First-principles data

| Crystal | Case | Functional | Remark | ΔE for filling V_O with ½N2 (q = 0 → -1, EF = E_CBM, negative if favorable) [eV] | ΔE for filling V_O with ½N2 (q = +2 → -1, EF = E_CBM, negative if favorable) [eV] |
|---|---|---|---|---|---|
| O-site N dopant in a-InGaZnO4 (3 K/ps quench) | O site, original bond lengths 1.97 Å (Zn) and 2.10, 2.27, 2.45 Å (In) | r²SCAN | a learned potential made the glass; not checked against measurements, and a related check on crystals missed; one site in one model | 0.63 | 1.07 |